First-principles data

BiGaCdSe in R3m, rhombohedral by PET-OMat-S (machine-learned potential) → C44 14.92 GPa, polycrystalline Poisson's ratio ν (Hill average) 0.299, vL (polycrystal) 3.149 km s⁻¹, speed of sound (shear waves, polycrystal) 1.687 km s⁻¹, ΘD (elastic) 176.7 K
TaRb2F4 in Fmmm, orthorhombic by WC → density of states within about 0.4 eV of the Fermi energy 0.765 states/eV per atom
Pb3Si3Ge2 in Pmm2, orthorhombic by PET-MAD-S 1.6 (machine-learned potential) → speed of sound (shear waves, polycrystal) 1.909 km s⁻¹, ΘD (elastic) 209.4 K
AlIrTiMg in F-43m, cubic, +2.4% biaxial strain in the (001) plane by r²SCAN → calculated Eg 1.0 eV